1. H2O [P42nm], +1.2% uniaxial strain along [001]: r2SCAN+D3(BJ) electron band mass 0.45 m_e
2. AlGaPSb [#160]: SevenNet-l3i5 (machine-learned potential) E_f -0.2 eV per atom